Simulation summary

Task: estimate the r²SCAN result for CuCdGaO₃ [P3m1] (external pressure of 8 GPa).
Answer: unit-cell edge length a 3.018 Å, lattice parameter c 8.074 Å, mass density 7.654 g/cm3 and ⟨dNN⟩ 2.077 Å

Q: What does PET-OMAD-S (machine-learned potential) give for simple cubic Si (ε_biax = -1% in the (111) plane)?
A: The strain energy is 0.814 meV/atom and the average in-plane stress (tensile positive) is -0.802 GPa.